DFT results

[r²SCAN] monoclinic HfO2 (space group P21/c), interstitial H, net spin 0 μB at charge +1 and 1 μB at charge 0, in a metastable form at charge 0 (remark: one charge is never the lowest (negative U); one charge would lose its carrier to a band; from an extrapolated curve; such barriers missed their lab check, and real ones can be far lower): electron capture barrier Eb (classical, CCD, initial charge state q = +1) = 0.16 eV, Marcus barrier for electron capture in charge state +1 = 0.18 eV
[r²SCAN] α-quartz SiO₂, Hᵢ-C_Si complex, charge +1, C1 symmetry, local vibrational mode: the 5th highest of 6, a bend or wag of H across its bond to O, in a phonon gap (remark: its lab check passed, but had no case like this): ω_harm = 1017 1/cm
[optB88-vdW on rev-vdW-DF2 geometries] bare Cu(100) surface, ordered monolayer of the thiol C11H24OS (R-SH → RS* + ½ H2, R = 11-hydroxyundecyl) (remark: this kind of calculation missed its lab check; without the metal adatoms that real thiolates bind): molecular areal density of lowest energy per molecule (candidates 3.94, 4.51 and 5.26) = 3.94 molecules/nm²
[GGA-PBEsol] Sc/Nb co-substituted Pca2₁ HfO₂ (Sc on 12.5% of cation sites, Nb on 12.5% of cation sites), zero external stress, random alloy modelled by one Hf₂₄Sc₄Nb₄O₆₄ SQS (remark: not checked against measurements): average ion-clamped dielectric constant ε∞ = 5.41
[LC-ωPBE-D3(BJ)/SMD//B3LYP-D4] breaking of the Si-Ge bond in a cluster model of SiGe, SiH(GeH₃)(SiH₃)-GeH₃, on reaction with HF in the aqueous phase, plus 3 explicit H2O, etchant conc. 1 M, proceeding associatively (remark: this method missed its lab check; ωB97M-V's barriers for Ge and SiGe are far above those from measured etch rates): activation free energy at 25 °C (largest rise from the reactants or any earlier minimum) = 121.7 kJ/mol, log10(k_Eyring/s⁻¹) per bond at 25 °C with 1 mol/L etchant = -8.5
[PW6B95-D3(BJ)//ωB97X-D3(BJ)] gas-phase protolysis MoCp(CO)2(NO) + HCOOH → Mo(HCOO)(CO)2(NO) + CpH (remark: the same calculation in ωB97M-V missed its lab check on activation energies): ΔH‡ (298 K, singlet path, vs. separated reactants) = 128.4 kJ/mol
[transition-state theory on ωB97M-V//r²SCAN+rVV10] β-Si3N4(0001) with 6.0 NH2 and 6.0 NH per nm², reaction N-Hf(NMe2)3* + NH3 → N-Hf(NH2)(NMe2)2* + HNMe2 (co-reactant's ligand exchange; following N-H* + Hf(NMe2)4 → N-Hf(NMe2)3* + HNMe2; the grafted Hf is bonded to one NH and one NH2 of the surface), 1.50 nm² cell (remark: r2SCAN+rVV10 missed its lab check on barriers): log10 r (r in s⁻¹ per free site), from the gas phase at 1 Torr and 100 °C = -2.1, log10 r (r in s⁻¹ per free site), from the gas phase at 1 Torr and 200 °C = -1.2, log10 r (r in s⁻¹ per free site), from the gas phase at 1 Torr and 300 °C = -0.6, log10 r (r in s⁻¹ per free site), from the gas phase at 1 Torr and 400 °C = -0.2, base-10 logarithm of the rate constant (s⁻¹) at 100 °C, with the adsorbed state as the initial state = 0.7, base-10 logarithm of the rate constant (s⁻¹) at 200 °C, with the adsorbed state as the initial state = 3.3
[DD-RSH-CAM] cubic diamond (C), Ni_C center: nearest-neighbor Ni-C distance (charge state +2) = 1.76 Å, Ni off-site displacement, q = +2 = 0.03 Å, nearest-neighbor Ni-C distance (charge state +1) = 1.75 Å, Ni off-site displacement, q = +1 = 0.08 Å, nearest-neighbor Ni-C distance (charge state 0) = 1.76 Å, Ni off-site displacement, q = 0 = 0.04 Å